Calculated properties

MoO2Br2 adsorbed on a full inhibitor layer of bis(dimethylamino)dimethylsilane (bound by SiMe2(NMe2)2 + H* → SiC4H12N* + C2H7N; 2.1 per nm²) on amorphous SiO$_2$ with 4.1 OH/nm² (1.45 nm² cell) was studied in r2SCAN+rVV10 (remark: not checked against measurements; one patch of a glass that a learned potential made; the slab has a lower form), where its molecular E$_{ads}$, negative for exothermic adsorption equals -0.86 eV.
Hf(NO3)4 adsorbed on β-phase Si$_3$N$_4$(0001) covered by 6.0 OH and 6.0 NH per nm² (1.50 nm² cell) was studied in rev-vdW-DF2//r2SCAN+rVV10 (remark: not checked against measurements; includes a surface proton's move; the slab has a lower form), where its molecular E$_{ads}$, negative for exothermic adsorption equals -1.48 eV.
Within rev-vdW-DF2//r2SCAN+rVV10, tricarbonyl(trimethylenemethane)ruthenium adsorbed on a full inhibitor layer of ethanol (bound by EtOH → C2H5O* + ½ H2; 5.7 per nm²), less one molecule per cell, on bare Ru(0001) slab (1.57 nm² cell) (remark: not checked against measurements; it binds more strongly between the inhibitors) is found to have a molecular E$_{ads}$, negative for exothermic adsorption of -0.33 eV.
Within rev-vdW-DF2//r2SCAN+rVV10, MoOCl4 adsorbed on a full inhibitor layer of pyridine (bound by pyridine → C5H4N* + ½ H2; 4.5 per nm²) on TiN(100) (clean surface) (1.78 nm² cell) (remark: not checked against measurements; the adsorbed precursor is ionized, so this holds only at about one per cell) is found to have a molecular E$_{ads}$, negative for exothermic adsorption of -2.27 eV.
HfCl4 adsorbed on a full inhibitor layer of ethanol (bound by EtOH → C2H5O* + ½ H2; 5.9 per nm²) on bare Mo(110) slab (1.54 nm² cell) was studied in r2SCAN+rVV10 (remark: not checked against measurements), where its molecular E$_{ads}$, negative for exothermic adsorption equals -0.41 eV.
Within HSE06-D3(BJ)//r2SCAN+rVV10, MoO2Cl2 adsorbed on amorphous HfO$_2$ with 6.7 OH/nm² (1.19 nm² cell) (remark: not checked against measurements; one patch of a glass that a learned potential made) is found to have a molecular E$_{ads}$, negative for exothermic adsorption of -1.88 eV.
Tetrakis(dimethylamido)hafnium adsorbed on a full inhibitor layer of trimethoxy(phenyl)silane (bound by SiPh(OMe)3 → SiC9H13O3* + ½ H2; 1.3 per nm²) on bare W(110) slab (1.48 nm² cell) was studied in rev-vdW-DF2//r2SCAN+rVV10 (remark: not checked against measurements), where its molecular E$_{ads}$, negative for exothermic adsorption equals -0.94 eV.
(2,4-dimethylpentadienyl)(ethylcyclopentadienyl)ruthenium adsorbed on amorphous Al$_2$O$_3$ with 7.2 OH/nm² (1.11 nm² cell) was studied in r2SCAN+rVV10 (remark: not checked against measurements; one patch of a glass that a learned potential made; the slab has a lower form), where its molecular E$_{ads}$, negative for exothermic adsorption equals -1.25 eV.
HfCl4 adsorbed on a full inhibitor layer of butanethiol (bound by BuSH + OH* → C4H9S* + H2O; 2.7 per nm²) on amorphous TiO$_2$ with 4.1 OH/nm² (1.46 nm² cell) was studied in r2SCAN+rVV10 (remark: not checked against measurements; one patch of a glass that a learned potential made), where its molecular E$_{ads}$, negative for exothermic adsorption equals -2.03 eV.
HfCl4 adsorbed on a full inhibitor layer of butanethiol (bound by BuSH → C4H9S* + ½ H2; 6.1 per nm²) on bare Cu(111) (1.48 nm² cell) was studied in r2SCAN+rVV10 (remark: not checked against measurements), where its molecular E$_{ads}$, negative for exothermic adsorption equals -0.30 eV.